DFT results

[HISS] cubic indium monophosphide (F-43m, #216), Cr on the In site (Cr_In), net spin 2 μB at charge +1 and 3 μB at charge 0 (remark: may be a broken-symmetry spin state; such values missed their lab check): emission bandwidth at 0 K for electron capture by a center of charge +1 = 0.15 eV
[DD-PBE0 on HSE06 geometries] tetragonal SrTiO3 (I4/mcm), Na on Sr's site next to Sc on Ti's site, charge -1, spin 1/2, about C1 symmetry, nucleus: Na with 9 O at 2.52 to 2.89 Å, part of the defect, 2.74 Å from the atom with the most spin (remark: this charge is never the stable one; some of the distortion may be the host's own): e²qQ/h for ²³Na = 0.78 MHz, ∫(ρ↑ − ρ↓) dV over the atom's Voronoi cell = -0.002 electrons
[HSE06] HfZrO4 (Pc), W on Hf's site next to interstitial H, net spin 1 μB at charge +2 and 2 μB at charge +1, in a metastable form at charge +1 (remark: the pair isn't bound at some charges): ε(2+/+) − Ev = 3.30 eV, Ec − ε(2+/+) = 2.32 eV
[PBEsol on HSE06 geometries] monoclinic gallium sesquioxide, Ta on the Ga site (Ta_Ga), charge +1, spin 1/2, on the Ga site with 6 O at a mean 2.00 Å, about Cs symmetry, nucleus: O with 3 Ga at 1.89 to 2.08 Å and 1 Ta at 2.14 Å, 2.14 Å from the atom with the most spin, mean of 2 alike (remark: sensitive to the k-mesh): Fermi contact hyperfine coupling a_iso of ¹⁷O = -18.7 MHz, anisotropic part b of the ¹⁷O hyperfine interaction (A∥ = a_iso + 2b) = -1.44 MHz, nuclear quadrupole coupling constant of ¹⁷O = -2.22 MHz, ∫(ρ↑ − ρ↓) dV over the atom's Voronoi cell = 0.029 electrons
[LAK on r2SCAN geometries] amorphous Ga-Zn mixed oxide with a molar Ga-to-Zn ratio of 1:1, Ga atom (bonded to 4 O; 3.17 Å from the defect) at interstitial H (charge -1; as a hydroxyl; nearest metals Zn at 2.4 Å, Ga at 2.4 Å, Zn at 2.4 Å, Zn at 2.6 Å and Ga at 3.2 Å) (remark: such values missed their lab check; a learned potential made the glass; metals trap two of the electrons; includes a lasting rearrangement of the glass): ⁷¹Ga quadrupolar coupling constant C_Q = 16.4 MHz
[r2SCAN] amorphous In-Ga mixed oxide with a molar In-to-Ga ratio of 2:1, In atom (bonded to 5 O; 2.32 Å from the defect) at an O vacancy (charge +2; the missing O was bonded to 4 In; nearest metals In at 2.3 Å, In at 2.3 Å, In at 2.5 Å, In at 2.7 Å and Ga at 3.8 Å) (remark: not checked against measurements; a learned potential made the glass; without the cell's charged background, about 0.2 eV higher per unit of positive charge; with the core hole its sign may differ): initial-state chemical shift of the In 1s binding energy from its mean in the defect-free film = 0.69 eV, initial-state In 1s core-level binding energy shift relative to the same atom in the defect-free structure = 0.67 eV
[DD-r2SCAN] m-hafnium(IV) oxide, S–Mg defect pair (S_O–Mg_Hf), in its lowest form at each charge (remark: its two charges lie on unlike sites or axes; not checked against measurements): ε(2+/0) − Ev = 2.97 eV, pressure coefficient of the (+2/0) transition level relative to the valence band maximum = 11 meV/GPa, pressure derivative of the (+2/0) level depth below the conduction-band minimum = -4 meV/GPa
[LAK + defect scattering theory] cubic triniobium aluminide (Pm-3n, #223), Cl at a vacancy of Nb near Nb on Al's site (remark: not checked against measurements; the lattice has imaginary phonons in one or more functionals; may not be converged with the cell's size; may depend on the cell's size): Δρ0/c in the dilute limit = 55.7 μΩ cm per at.%